We ran RPBE//r2SCAN+rVV10 on a reconstructed, initially clean β-Si3N4(0001) slab with 3 F substituted for each of 0.7 N atoms per nm² (1.50 nm² slab cell) (remark: a rebuilt layer, which a real surface needn't reach) and found that its shift of the vacuum level from the unmodified surface (against the potential deep in the slab) is 0.27 eV. When the initially bare surface of amorphous HfO2 with sulfur replacing 5.0 oxygen atoms per square nanometer (1.20 nm² slab cell) is calculated with rev-vdW-DF2//r2SCAN+rVV10 (remark: a rebuilt layer, which a real surface needn't reach; one patch of a glass that a learned potential made), the shift of the vacuum level from the unmodified surface (against the potential deep in the slab) is 0.82 eV.